- a free-standing (101) film of 8 cation layers cut from polar orthorhombic (Pca21) Hf0.5Zr0.5O2, polar axis c, Hf and Zr in alternate planes, with 4 H2O taken up on each face and 1 × (H⁺ taken off on the positive face and H⁺ added on the negative face) per 37 Å² cell: r²SCAN+rVV10 (remark: not checked against measurements) effective co-ordination number of cation layer 1, counting inwards from the face with positive bound polarisation charge 7.0, effective co-ordination number of cation layer 2, counting inwards from the face with positive bound polarisation charge 6.7, effective co-ordination number of cation layer 3, counting inwards from the face with positive bound polarisation charge 6.8, effective co-ordination number of cation layer 4, counting inwards from the face with positive bound polarisation charge 6.7, effective co-ordination number of cation layer 5, counting inwards from the face with positive bound polarisation charge 6.8, effective co-ordination number of cation layer 6, counting inwards from the face with positive bound polarisation charge 6.7